## tetradymite-type Bi2Te2Se [R-3m]
DFT-r2SCAN results
formation enthalpy: -0.3 eV/atom
lab value: formation enthalpy = -112 kJ/mol

## rhombohedral CsEr₆CI₁₂ [R3̄, No. 148]
DFT-HSE06 results
remark: 4f levels left out
computed bandgap: 1.0 eV

## CeSCl [Pbca]
HSE06+D3 results
remark: the magnetic order is undecided
magnetization M: 0.3 μB/atom

## tetragonal La₂CuBi₄ [P4̄m2, No. 115]
r2SCAN+rVV10 results
cell volume per atom: 30 A^3/atom

## V3B4 [Immm]
DFT-r2SCAN results
phonon-limited resistivity along the most conductive direction at 300 K: 8.72 micro-ohm cm

## Ca3SbN [Pm-3m]
AMSET without the carriers' screening of phonons (r2SCAN's bands fitted to HSE06's, with spin-orbit coupling) results
hole mobility at 600 K (AMSET): 48 cm²/Vs
peak thermoelectric power factor (PF) for holes calculated with AMSET at 600 K: 5.5 μW/(cm K²)
Seebeck coefficient calculated with AMSET at 600 K and a hole concentration of 10¹⁹ cm⁻³: 252 uV/K
p-type zT_max at 600 K for an assumed κ_lat: 0.27
AMSET hole mobility along the second-best axis at 600 K: 48 cm²/Vs
intrinsic hole–polar-phonon scattering rate at 600 K: 123.1 per ps

## chalcopyrite magnesium germanium phosphide
AMSET without the carriers' screening of phonons (r2SCAN's bands fitted to HSE06's, with spin-orbit coupling) results
electron mobility at 600 K (AMSET): 93 cm²/Vs
maximum n-type power factor at 600 K (AMSET): 29.2 μW/(cm K²)
AMSET thermopower at n = 10¹⁹ cm⁻³ and T = 600 K: -358 uV/K
peak dimensionless figure of merit for electron carriers at 600 K with an assumed phonon thermal conductivity κph: 0.92
electron mobility μe at 600 K along the second-highest-mobility axis (AMSET): 88 cm²/Vs
Fröhlich scattering rate for electrons in the pristine material at 600 K: 42.3 per ps

## tetragonal Cu₂BeGeTe₄ [I4̄, No. 82]
DFT-HSE06 results
HSE06 BTE lattice thermal conductivity κL in the best-conducting direction at 300 K: 9.90 W m⁻¹ K⁻¹